DFT results

[HSE12] SrSeO3 [P21/m], (100) surface, 4.2 Å film: computed smallest direct gap = 5.851 eV
[HSE06 hybrid DFT] tetragonal NbVO₅ (100) surface [P4/nmm], d_slab = 6.8 Å: computed smallest direct gap = 4.510 eV
[r2SCAN meta-GGA] tetragonal ordered LaAs₀.₅Sb₀.₅ (110) surface [P4/mmm], d_slab = 9.4 Å (remark: doubtful: the gap is so narrow that the bands may be crossed or inverted): computed smallest direct gap = 0.056 eV
[HSE06+D3] Hf2SnS4Se2 [Cm], sheet, 2 layers: computed smallest direct gap = 2.066 eV
[DFT-LDA] rhombohedral Sn₂PtS₆ [R-3], two-dimensional structure, 1-layer-thick film: computed smallest direct gap = 2.107 eV
[HSE06 hybrid DFT] BiAlO3, (001) film, about 10 Å thick (on the ordered crystal's own axes), with Y for the outermost Bi: computed smallest direct gap = 4.338 eV
[HISS+SOC] tetragonal AuTlS₂ (100) surface [P4/mbm], d_slab = 14.8 Å: computed smallest direct gap = 1.762 eV
[HSEsol] orthorhombic MgHg₂Te₃ [Imm2]: computed smallest direct gap = 0.844 eV
[r2SCAN meta-GGA] hexagonal LiBaP (11-20) surface [P6₃/mmc], d_slab = 6.7 Å: computed smallest direct gap = 0.603 eV
[DFT (PBEsol)] CdHg4Se2Te3 [R3m], (11-20) surface, 6.8 Å film: computed smallest direct gap = 0.799 eV
[HSE06 hybrid DFT] rhombohedral TlTaF₆ (11-20) surface [R-3m], d_slab = 3.9 Å: computed smallest direct gap = 6.546 eV
[DFT-LDA] YAgOSe [R-3m]: computed smallest direct gap = 0.640 eV